Formula, System, Method, Remark, Result
amorphous In-Zn-O with In:Zn = 1:5, "Zn atom (neighbours O at 1.91, 1.92 and 1.94 Å; nearest metal Zn at 2.99 Å; 2.37 Å from the defect) at an O vacancy (charge +2; the missing O was bonded to 4 Zn; nearest metals Zn at 2.0 Å, Zn at 2.4 Å, Zn at 2.4 Å, Zn at 2.5 Å and Zn at 3.2 Å)", r²SCAN ΔSCF, "not checked against measurements; a learned potential made the glass; includes a lasting rearrangement of the glass; without the cell's charged background, about 0.2 eV higher per unit of positive charge", Zn 2p BE shift vs. mean Zn BE of the defect-free film 0.84 eV
InGaZnO4 quenched into the amorphous state at 270 K ps⁻¹, "Zn atom (with a share of the trapped electrons; neighbours O at 1.91, 2.00 and 2.36 Å; nearest metal Zn at 2.50 Å; 1.67 Å from the defect) at an O vacancy holding one H (charge -1; as H on metal; the missing O was bonded to 1 In, 1 Ga and 2 Zn; nearest metals Zn at 1.7 Å, Zn at 1.8 Å, Ga at 1.8 Å, In at 2.6 Å and Zn at 3.3 Å)", HSE06 ΔSCF on r²SCAN geometries, "not checked against measurements; a learned potential made the glass; it may ionize in a larger cell; metals trap two of the electrons, and in HSE06 such forms are almost never as stable as charge +1; without the cell's charged background, about 0.2 eV higher per unit of positive charge", Zn 2p BE shift vs. mean Zn BE of the defect-free film -0.41 eV
non-crystalline In–Ga–Zn oxide with [In]:[Ga]:[Zn] = 5:1:3, "Zn atom (neighbours O at 1.88, 1.90 and 1.90 Å; nearest metal Zn at 2.90 Å; 2.54 Å from the defect) at an O vacancy (charge +2; the missing O was bonded to 2 In and 2 Zn; nearest metals In at 2.4 Å, Zn at 2.5 Å, Zn at 2.5 Å, In at 2.7 Å and Zn at 3.0 Å)", HSE06 ΔSCF on r²SCAN geometries, "not checked against measurements; a learned potential made the glass; without the cell's charged background, about 0.2 eV higher per unit of positive charge", Zn 2p BE shift vs. mean Zn BE of the defect-free film 0.88 eV
non-crystalline In–Ga–Zn oxide with [In]:[Ga]:[Zn] = 1:1:4, "Zn atom (with a share of the trapped electrons; neighbours O at 2.01, 2.02 and 2.04 Å; nearest metal Zn at 2.55 Å; 1.87 Å from the defect) at an O vacancy (charge 0; the missing O was bonded to 4 Zn; nearest metals Zn at 1.7 Å, Zn at 1.9 Å, Zn at 1.9 Å, Zn at 3.0 Å and In at 3.4 Å)", r²SCAN ΔSCF, not checked against measurements; a learned potential made the glass, Zn 2p BE shift vs. mean Zn BE of the defect-free film -0.11 eV
zinc(II) oxide (ZnO), "zinc–silver complex (Zn_i–Ag_Zn), charge +1, atom: Zn with 4 O at 1.88 to 2.07 Å, 1 Ag at 2.40 Å and 3 Zn at 2.61 to 2.70 Å, part of the defect", r²SCAN ΔSCF, "such values missed their lab check, which had only other elements", "Zn 2p core-level shift relative to the perfect crystal 1.13 eV; initial-state component of the zinc 2p XPS chemical shift, referenced to the defect-free host 1.43 eV; final-state term of the Zn 2p CLS (referenced to the defect-free bulk) -0.30 eV"
amorphous In-Zn-O with In:Zn = 1:3, "Zn atom (with a share of the trapped electrons; neighbours O at 1.97, 1.99 and 2.14 Å; nearest metal Zn at 2.54 Å; 1.82 Å from the defect) at an O vacancy (charge 0; the missing O was bonded to 1 In and 3 Zn; nearest metals Zn at 1.4 Å, Zn at 1.8 Å, In at 2.0 Å, Zn at 2.5 Å and Zn at 3.1 Å)", r²SCAN ΔSCF, not checked against measurements; a learned potential made the glass; the structure isn't a minimum in HSE06, Zn 2p BE shift vs. mean Zn BE of the defect-free film 0.05 eV
amorphous Ga-Zn oxide (Ga:Zn = 1:5), "Zn atom (neighbours O at 1.82, 1.89 and 1.89 Å; nearest metal Zn at 2.71 Å; 2.44 Å from the defect) at an O vacancy (charge +2; the missing O was bonded to 4 Zn; nearest metals Zn at 2.1 Å, Zn at 2.3 Å, Zn at 2.3 Å, Zn at 2.4 Å and Zn at 2.9 Å)", LAK ΔSCF on r²SCAN geometries, "not checked against measurements; a learned potential made the glass; without the cell's charged background, about 0.2 eV higher per unit of positive charge", Zn 2p BE shift vs. mean Zn BE of the defect-free film 0.70 eV
amorphous Ga-Zn-O with Ga:Zn = 1:1, "Zn atom (neighbours O at 1.90, 1.91, 1.91 and 2.35 Å; nearest metal Ga at 2.87 Å; 2.34 Å from the defect) at interstitial H (charge +1; as a hydroxyl; nearest metals Zn at 2.3 Å, Zn at 2.4 Å, Zn at 2.5 Å, Zn at 2.8 Å and Zn at 3.2 Å)", LAK ΔSCF on r²SCAN geometries, "not checked against measurements; a learned potential made the glass; without the cell's charged background, about 0.2 eV higher per unit of positive charge", Zn 2p BE shift vs. mean Zn BE of the defect-free film -0.18 eV
amorphous In-Ga-Zn oxide (In:Ga:Zn = 2:1:2), "Zn atom (neighbours O at 1.90, 2.01 and 2.03 Å; H at 1.57 Å; nearest metal Zn at 2.79 Å; 1.57 Å from the defect) at an O vacancy holding one H (charge -1; as H on metal; the missing O was bonded to 1 In, 1 Ga and 2 Zn; nearest metals Ga at 1.5 Å, In at 1.9 Å, Zn at 2.2 Å, In at 3.0 Å and In at 3.6 Å)", HSE06 ΔSCF on r²SCAN geometries, "not checked against measurements; a learned potential made the glass; metals trap two of the electrons, and in HSE06 such forms are almost never as stable as charge +1; without the cell's charged background, about 0.2 eV higher per unit of positive charge", Zn 2p BE shift vs. mean Zn BE of the defect-free film 0.18 eV
amorphous In-Zn-O with In:Zn = 1:2, "Zn atom (neighbours O at 1.85, 1.98 and 2.03 Å; H at 1.69 Å; nearest metal Zn at 2.83 Å; 1.69 Å from the defect) at an O vacancy holding two H (charge +2; as one H on metal and a hydroxyl; the missing O was bonded to 2 In and 2 Zn; nearest metals Zn at 2.0 Å, In at 2.1 Å, In at 2.6 Å, Zn at 3.0 Å and Zn at 3.0 Å)", r²SCAN ΔSCF, "not checked against measurements; a learned potential made the glass; without the cell's charged background, about 0.2 eV higher per unit of positive charge", Zn 2p BE shift vs. mean Zn BE of the defect-free film 0.39 eV
non-crystalline In–Ga–Zn oxide with [In]:[Ga]:[Zn] = 4:1:1, "Zn atom (neighbours O at 2.03, 2.06, 2.11 and 2.12 Å; H at 1.77 Å; nearest metal In at 2.99 Å; 1.77 Å from the defect) at interstitial H (charge -1; as H on metal; nearest metals Zn at 1.8 Å, In at 1.8 Å, In at 2.8 Å, Ga at 2.9 Å and In at 3.0 Å)", HSE06 ΔSCF on r²SCAN geometries, "not checked against measurements; a learned potential made the glass; usually not the lowest form at this charge; without the cell's charged background, about 0.2 eV higher per unit of positive charge", Zn 2p BE shift vs. mean Zn BE of the defect-free film -0.09 eV
non-crystalline In–Ga–Zn oxide with [In]:[Ga]:[Zn] = 5:1:6, "Zn atom (neighbours O at 1.98, 1.99, 2.15 and 2.16 Å; H at 1.74 Å; nearest metal Zn at 2.60 Å; 1.74 Å from the defect) at interstitial H (charge -1; as H on metal; nearest metals Zn at 1.7 Å, Zn at 1.7 Å, Zn at 1.8 Å, In at 2.9 Å and Zn at 3.3 Å)", HSE06 ΔSCF on r²SCAN geometries, "not checked against measurements; a learned potential made the glass; usually not the lowest form at this charge; includes a lasting rearrangement of the glass; without the cell's charged background, about 0.2 eV higher per unit of positive charge", Zn 2p BE shift vs. mean Zn BE of the defect-free film 0.17 eV